First-principles data

Crystal	Symmetry	Case	Method	Result
cubic Pt3Al	-	uniaxial [111] strain of -1.5%	MEAM (force field)	strain-induced change in total energy 2.584 meV atom⁻¹; uniaxial stress (tension positive) -3.837 GPa
CaY2SnO	P4/mmm	-	rSCAN	electronic density of states near the Fermi level (within about 0.2 eV) 0.724 states/eV per atom